At the harmonic transition-state theory on rev-vdW-DF2 level, cyclo[CCHCH(O)CHCHCH]* → cyclo[CCCH(O)CHCHCH]* + H* on Ir(211) (remark: this method missed its lab check on barriers) shows a log10 k<sub>fwd</sub> (s⁻¹) at 200 °C of 9.7, a log10 k<sub>fwd</sub> (s⁻¹) at 300 °C of 10.3, a log10 k<sub>fwd</sub> (s⁻¹) at 400 °C of 10.8 and a log10 of the backward rate constant in site⁻¹ s⁻¹ at 300 °C and unit coverages of 5.5.

At the harmonic transition-state theory on RPBE//rev-vdW-DF2 level, the elementary step CH<sub>2</sub>C(O)CHCHCH* + O* → CH<sub>2</sub>C(O)CHCCH* + OH* on Mo(110) shows a 200 °C forward rate constant per site at unit coverages, log10(k/s⁻¹) of -3.4, a 300 °C forward rate constant per site at unit coverages, log10(k/s⁻¹) of -0.4, a 400 °C forward rate constant per site at unit coverages, log10(k/s⁻¹) of 1.6 and a log10 of the backward rate constant in site⁻¹ s⁻¹ at 300 °C and unit coverages of 4.8.

According to harmonic transition-state theory on optB88-vdW//rev-vdW-DF2, the reaction Rh(acac)(cod)* → Rh(cod)* + acac* on Rh(111) precovered with 3.8 NH per nm² (1.57 nm² cell, acac: acetylacetonate, cod: 1,5-cyclooctadiene) (remark: the same calculation in rev-vdW-DF2 missed its lab check on clean surfaces' barriers; DFT didn't follow the whole path; may be too fast, as any rise to the separated fragments isn't counted) has a log10 k<sub>fwd</sub> (s⁻¹) at 200 °C of 9.6, a log10 k<sub>fwd</sub> (s⁻¹) at 300 °C of 10.3 and a log10 k<sub>fwd</sub> (s⁻¹) at 400 °C of 10.8.

At the harmonic transition-state theory on optB88-vdW//rev-vdW-DF2 level, the reaction Al(N(CH3)2)2(Cp)* → Al(N(CH3)2)2* + (Cp)* on Al-terminated Al3Ta(110) (remark: the same calculation in rev-vdW-DF2 missed its lab check on barriers; the barrier may be too low, as DFT didn't follow the whole path) shows a log10 k<sub>fwd</sub> (s⁻¹) at 200 °C of 2.0, a log10 k<sub>fwd</sub> (s⁻¹) at 300 °C of 4.0, a log10 k<sub>fwd</sub> (s⁻¹) at 400 °C of 5.3, a log10 of the backward rate constant in site⁻¹ s⁻¹ at 300 °C and unit coverages of 3.1 and a base-10 logarithm of the reactive sticking coefficient at 300 °C of 0.0.